monoclinic aluminum orthoniobate (space group P2$_{1}$/c)
functional: PBEsol0
computed bandgap energy: 4.0 eV

trigonal Sn$_{3}$Ni$_{2}$ (space group P-3m1)
functional: r2SCAN
formation energy from the elements: 0.0 eV/atom

tetragonal copper zinc tin sulphide (space group I-42m)
functional: LDA
lowest ω$_{opt}$(Γ) (< 0 if imaginary): 76.77 cm⁻¹

monoclinic HfSnK$_{2}$Te$_{2}$Se$_{2}$ (space group P2/m)
functional: HSE06
computed bandgap energy: 0.6 eV

HfWSi (space group P4/nmm)
functional: rev-vdW-DF2
cell volume per atom: 17 A^3/atom

cubic CuAu$_{3}$ (space group Pm-3m)
functional: HSE06
computed bandgap energy: 0.0 eV
experiment: band gap = 0 eV (ordered L1_2, metallic, no gap)

tetragonal La$_{2}$Pd$_{2}$PBiO$_{2}$ (space group P4mm)
functional: PBEsol
remark: without LO-TO splitting
top zone-centre optical mode: 381 cm⁻¹

Na2TlPSe4 (space group I-42m), at 4 GPa
functional: r2SCAN
remark: without LO-TO splitting
top zone-centre optical mode: 432 cm⁻¹